Computed values

With ωB97M-V//ωB97X-D3(BJ), we obtain for gaseous CH2ClBr (name: bromochloromethane) a C 2p share of the extra electron's orbital in the fragmented anion of 83 %, a Cl 3p share of the extra electron's orbital in the fragmented anion of 14 % and a root-mean-square radius of the extra electron's orbital in the fragmented anion of 1.3 Å. Calculations on gaseous AuMe2(PMe3) (name: dimethyl(trimethylphosphine)gold) with ωB97M-V//ωB97X-D3(BJ) yield a C 2p share of the extra electron's orbital in the fragmented anion of 56 %, a Au 6s share of the extra electron's orbital in the fragmented anion of 19 %, a Au 5d share of the extra electron's orbital in the fragmented anion of 16 %, a C 2s share of the extra electron's orbital in the fragmented anion of 5 % and a root-mean-square radius of the extra electron's orbital in the fragmented anion of 1.9 Å. Calculations on gaseous CHFClBr (name: bromochlorofluoromethane) with ωB97M-V//ωB97X-D3(BJ) yield a C 2p share of the extra electron's orbital in the fragmented anion of 66 %, a Cl 3p share of the extra electron's orbital in the fragmented anion of 12 %, a F 2p share of the extra electron's orbital in the fragmented anion of 9 %, a C 2s share of the extra electron's orbital in the fragmented anion of 7 %, a share of the extra electron's orbital in the fragmented anion that lies outside the free atoms' occupied shells of 6 % and a root-mean-square radius of the extra electron's orbital in the fragmented anion of 1.3 Å.